PET-MAD-S 1.6 (machine-learned potential) predicts that ordered Ge0.2Si0.8C (space group Cm) has an E_form of -0.2 eV atom⁻¹.
SevenNet-0 (machine-learned potential) gives LaLuO3 (space group Pnma) an E_form of -3.6 eV atom⁻¹.
PBE predicts that Ta4CN (space group P-3) (remark: doubtful: it includes the strain energy of another functional's geometry) has an E_form of -0.8 eV atom⁻¹.
SevenNet-0 (machine-learned potential) gives antiperovskite Li3OBr (space group Pm-3m) an E_form of -1.7 eV atom⁻¹.
r2SCAN+rVV10 predicts that Sr3MgFe2O6 (space group P4/mmm) has an E_form of -2.4 eV atom⁻¹.
SCAN predicts that ordered InAs0.5Sb0.5 (space group P3m1) has an E_form of -0.2 eV atom⁻¹.
RPBE gives ordered Mg0.125Cd0.375Zn0.5O (space group Cm) (remark: doubtful: it includes the strain energy of another functional's geometry) an E_form of -1.3 eV atom⁻¹.
vdW-DF-C09 gives Pd4GeGa (space group P-6m2) (remark: doubtful: it includes the strain energy of another functional's geometry) an E_form of -0.5 eV atom⁻¹.